Computed values

## Al5P2AsSb2 (space group R3m), R3m order with 21% unlike pairs
r2SCAN results
formation energy from the elements: -0.45 eV per atom

## CuAl2PSe2 (space group I-4m2)
WC results
remark: doubtful: it includes the strain energy of another functional's geometry
formation energy from the elements: -0.57 eV per atom

## Mn2AlInN (space group P4/mmm, No. 123)
HSE06 results
remark: doubtful: it includes the strain energy of another functional's geometry
formation energy from the elements: 0.00 eV per atom

## Al3B5Sb5As3 (space group P3m1, No. 156)
r2SCAN results
formation energy from the elements: 0.22 eV per atom